Calculated properties

protolytic elimination of HF from RhF6 + CH3CH2OH to form Rh(CH3CH2O)F5 in the gas phase; ωB97X-D3(BJ); activation entropy at 298 K and 1 bar (from separated reactants, quartet path): -118.1 J/(mol K); zero-point contribution to the activation enthalpy (from separated reactants, quartet path): -10.2 kJ/mol
the gas-phase insertion RhH(CO)4 + SiCl2 → Rh(SiHCl2)(CO)4; ωB97X-D3(BJ); activation entropy at 298 K and 1 bar (from separated reactants, singlet path): -168.3 J/(mol K); zero-point contribution to the activation enthalpy (from separated reactants, singlet path): -1.2 kJ/mol
gas-phase ligand-exchange reaction SnCl4 + GeH4 → SnHCl3 + GeH3Cl; ωB97X-D3(BJ); activation entropy at 298 K and 1 bar (from separated reactants, singlet path): -124.6 J/(mol K); zero-point contribution to the activation enthalpy (from separated reactants, singlet path): 3.6 kJ/mol
protolytic elimination of HF from Ti(OH)2F2 + H2O to form Ti(OH)3F in the gas phase; ωB97X-D3(BJ); activation entropy at 298 K and 1 bar (from separated reactants, singlet path): -171.7 J/(mol K); zero-point contribution to the activation enthalpy (from separated reactants, singlet path): 2.8 kJ/mol
vapour-phase ligand metathesis SiH(N(CH3)2)3 + AlCl3 → SiCl(N(CH3)2)3 + AlHCl2; ωB97X-D3(BJ); activation entropy at 298 K and 1 bar (from separated reactants, singlet path): -190.8 J/(mol K); zero-point contribution to the activation enthalpy (from separated reactants, singlet path): 7.9 kJ/mol
gas-phase SnCl2 + CH3C(O)OH ⟶ Sn(CH3C(O)O)Cl + HCl; ωB97X-D3(BJ); activation entropy at 298 K and 1 bar (from separated reactants, singlet path): -163.1 J/(mol K); zero-point contribution to the activation enthalpy (from separated reactants, singlet path): -8.1 kJ/mol
gas-phase reaction MoCp2 + B(OH)(OSiH3)2 → MoH(OB(OSiH3)2)Cp2, second reactant: a molecular model of boron's hydroxyl; surface modeled: silica; ωB97X-D3(BJ); activation entropy at 298 K and 1 bar (from separated reactants, triplet path): -176.3 J/(mol K); zero-point contribution to the activation enthalpy (from separated reactants, triplet path): -5.3 kJ/mol
gas-phase abstraction reaction of Ti(CH3)Cl3 with CH3 to give Ti(CH2)Cl3 and CH4; ωB97X-D3(BJ); activation entropy at 298 K and 1 bar (from separated reactants, doublet path): -129.0 J/(mol K); zero-point contribution to the activation enthalpy (from separated reactants, doublet path): -1.6 kJ/mol